| compound | space group | case | theory | remark | result |
|---|---|---|---|---|---|
| InAl3P3As | Cm | neutral P-on-Al antisite (site 3 of 3), 48-atom cell, from the pure elements | r2SCAN meta-GGA | - | formation energy E_f 3.3 eV |
| Hf3SnSe8 | P2/m, no. 10 | - | HSE06+D3(BJ) | - | theoretical widest band gap in the vicinity of the Fermi level 0.486 eV; theoretical electronic gap between occupied and empty levels 0.486 eV |
| BaY2Ag3 (110) surface | P4/mmm, no. 123 | 10.5 Å thick layer | EV93 | - | average DOS within approximately ±0.2 eV of the Fermi level 0.906 states/eV per atom |
| NiAsS | P213 | neutral Ni vacancy, 24-atom cell, from the pure elements | HSE06 hybrid DFT | doubtful: it includes the strain energy of another functional's geometry | formation energy E_f 1.8 eV |
| RuCu2Al6 | P-3m1 | - | HSE06 hybrid DFT | - | average DOS within approximately ±0.4 eV of the Fermi level 0.322 states/eV per atom |
| Pd4Ag3Ga | I4/mmm | (100) surface, 4.2 Å film | HSEsol | - | theoretical band-gap energy 0.0 eV |
| Ca2AlF8 (100) surface | C2/m, no. 12 | 4.4 Å thick layer | WC | doubtful: the average over energy may be far from the value at the Fermi level itself, and can even change the other way | average DOS within approximately ±0.2 eV of the Fermi level 0.598 states/eV per atom |
| Hf2Nb2C3 (001) surface | C2/m, no. 12 | 16.0 Å thick layer | HSE06 hybrid DFT | doubtful: it includes the strain energy of another functional's geometry | surface energy per unit area 2.5 J/m² |
| Ta2WGe6 | C222 | (001) surface, 6.7 Å film | HSE06 hybrid DFT | - | average DOS within approximately ±0.2 eV of the Fermi level 0.515 states/eV per atom |
| VMnAl2 (110) surface | F-43m, no. 216 | 8.3 Å thick layer | r2SCAN meta-GGA | doubtful | average nearest-neighbor distance 2.531 Å; vertical distance between the film's topmost and bottommost nuclei 6.982 Å; closest atom–atom distance 2.507 Å |
| MnAlSi | P4/nmm | (001) surface, 11.4 Å film | HSE06 hybrid DFT | doubtful: it includes the strain energy of another functional's geometry | surface energy per unit area 1.3 J/m² |
| PdNi2Ge2 (010) surface | Pm, no. 6 | 5.5 Å thick layer | r2SCAN meta-GGA | - | average DOS within approximately ±0.2 eV of the Fermi level 0.633 states/eV per atom |
| Ca2Sc2Sb2P | I4/mmm, no. 139 | neutral Sc vacancy (V_Sc), 35-atom supercell, referenced to the pure elements | GGA-PBEsol | - | formation energy E_f 1.0 eV |
| FeCu4Se2S2 | Fmm2, no. 42 | - | HSE06 hybrid DFT | - | magnetic moment 0.4 Bohr magnetons per atom |
| V2WMo2 (0001) surface | R-3m, no. 166 | 4.4 Å thick layer | GGA-PBEsol | - | surface energy per unit area 3.3 J/m² |
| ZrNb3C4 | R-3m, no. 166 | neutral Zr-on-Nb antisite (Zr_Nb) (site 1 of 2), 32-atom supercell, referenced to the pure elements | GGA-PBEsol | - | formation energy E_f -0.5 eV |